Calculated properties

Compound & Case & Method & Remark & Result \\
\hline
bare tungsten(110) & reaction [C6H6N]* + MoCp2H2 → H* + [C6H6N]MoH(C5H5)2* (MoCp2H2 = bis(cyclopentadienyl)dihydridomolybdenum) at a full inhibitor layer of aniline (bound by aniline → C6H6N* + ½ H2; 2.7 per nm²), 1.48 nm² slab cell, gas phase at 10 Pa & transition-state theory on rev-vdW-DF2//r²SCAN+rVV10 & not checked against measurements; from a constrained structure, not a true saddle; the true top may be higher; with estimated vibrations & decadic logarithm of the rate coefficient in s⁻¹ for reaction out of the adsorbed state at 250 °C -2.7 \\
amorphous SiO2 with 4.1 OH per nm² & reaction O-H* + Ru(tmm)(CO)3 → O-Ru(CO)3(tmm·H)* (Ru(tmm)(CO)3 = tricarbonyl(trimethylenemethane)ruthenium) at a full inhibitor layer of phenylphosphonic acid (bound by PhPO3H2 + OH* → PC6H6O3* + H2O; 3.4 per nm²), 1.45 nm² cell, gas at 10 Pa & transition-state theory on HSE06-D3(BJ)//r²SCAN+rVV10 & not checked against measurements; a surface atom is drawn up, over an unknown barrier; from a constrained structure, not a true saddle; one patch of a glass that a learned potential made; the final products' energy is unknown; the slab has a lower form; with estimated vibrations & log10 of the site-normalised net rate (s⁻¹) at 150 °C, parallel reactions not considered -54.5; log10 of the site-normalised net rate (s⁻¹) at 250 °C, parallel reactions not considered -44.4; log10 of the site-normalised net rate (s⁻¹) at 350 °C, parallel reactions not considered -37.5 \\